compound; symmetry; case; functional; ground-state partial charge on silicon from Bader analysis [e]; change in Si Bader charge relative to the perfect crystal [e]
alpha-quartz SiO2; P3221; (C(Si)–F(O)) defect complex, charge -1, atom: Si with 1 F at 1.66 Å, 3 O at 1.66 to 1.74 Å and 1 C at 2.15 Å, 1.1 Å from the defect; DFT (r2SCAN); 3.15; -0.08